Within DFT-r2SCAN, Sr4SiGeO8 [F222] (+0.75% shear strain between [100] and [001]) is found to have a lowest q = 0 optical phonon frequency ν$_{opt}$ (minus sign if imaginary) of 68.98 cm-1.
BaPdHgIn [R3m] was studied in PET-MAD-S 1.6 (machine-learned potential), where its lowest q = 0 optical phonon frequency ν$_{opt}$ (minus sign if imaginary) equals 49.08 cm-1.
InGaAl₂Sb₂As₂ [Cm, No. 8] (+3.6% [010] uniaxial strain, lateral dimensions fixed) was studied in DFT-HSE06, where its lowest q = 0 optical phonon frequency ν$_{opt}$ (minus sign if imaginary) equals 47.28 cm-1.
CaSnTeO$_{6}$ [P312] was studied in DFT-PBEsol, where its lowest q = 0 optical phonon frequency ν$_{opt}$ (minus sign if imaginary) equals 122.7 cm-1, its average ε$_{∞}$ equals 3.657, its average lattice thermal conductivity at room temperature equals 8.109 W/(m·K), its 300 K lattice thermal conductivity (LTC) transverse to the c axis equals 10.09 W/(m·K), its phonon thermal conductivity along the c-axis at room temperature equals 4.142 W/(m·K) and its directionally averaged lattice thermal conductivity at room temperature without isotope scattering equals 8.274 W/(m·K).
TaP [I4$_{1}$md] (uniaxial strain ∥ [110]: -0.8%) was studied in PET-MAD-S 1.6+D3(BJ) (machine-learned potential), where its lowest q = 0 optical phonon frequency ν$_{opt}$ (minus sign if imaginary) equals 133.1 cm-1.
Within PET-OMat-S+D3(BJ) (machine-learned potential), La$_{2}$S$_{2}$Se [Immm] is found to have a lowest q = 0 optical phonon frequency ν$_{opt}$ (minus sign if imaginary) of 48.20 cm-1, an average lattice thermal conductivity at room temperature of 4.522 W/(m·K) and a directionally averaged lattice thermal conductivity at room temperature without isotope scattering of 4.554 W/(m·K).
Au$_{2}$HgSiS$_{3}$Te [Cm] was studied in MACE-MPA-0 (machine-learned potential), where its lowest q = 0 optical phonon frequency ν$_{opt}$ (minus sign if imaginary) equals 15.68 cm-1.
Within PET-OMat-S (machine-learned potential), Cr7Ge [Pm-3] (-0.5% biaxial strain in the (001) plane) is found to have a lowest q = 0 optical phonon frequency ν$_{opt}$ (minus sign if imaginary) of 152.2 cm-1.
Within DFT-HSE06, AgCuSn4 [P4/mmm] is found to have a lowest q = 0 optical phonon frequency ν$_{opt}$ (minus sign if imaginary) of 40.82 cm-1.
SnZn$_{4}$Te$_{5}$ [Imm2] was studied in MACE-MPA-0 (machine-learned potential), where its lowest q = 0 optical phonon frequency ν$_{opt}$ (minus sign if imaginary) equals 14.73 cm-1.
Na$_{2}$PdClBr$_{3}$ [Amm2] was studied in DFT-r2SCAN, where its lowest q = 0 optical phonon frequency ν$_{opt}$ (minus sign if imaginary) equals -25.32 cm-1.
InGaAl2N4 [R-3m] (-1% uniaxial strain along [0001]) was studied in DFT-PBEsol, where its lowest q = 0 optical phonon frequency ν$_{opt}$ (minus sign if imaginary) equals 107.9 cm-1, its average lattice thermal conductivity at room temperature equals 10.70 W/(m·K), its 300 K lattice thermal conductivity (LTC) transverse to the c axis equals 11.79 W/(m·K), its phonon thermal conductivity along the c-axis at room temperature equals 8.524 W/(m·K) and its directionally averaged lattice thermal conductivity at room temperature without isotope scattering equals 10.73 W/(m·K).